Q: What does r²SCAN give for the titanium aluminum carbide Ti3AlC4 (Pm-3m)?
A: The elastic constant C11 is 479 GPa, the elastic constant C12 is 129 GPa and the elastic constant C44 is 143 GPa.

Task: estimate the r²SCAN result for Sr5Ir3O12 (P-62m).
Answer: elastic constant C11 193 GPa, elastic constant C12 91.0 GPa, elastic constant C13 65.6 GPa, elastic constant C33 293 GPa and elastic constant C44 58.1 GPa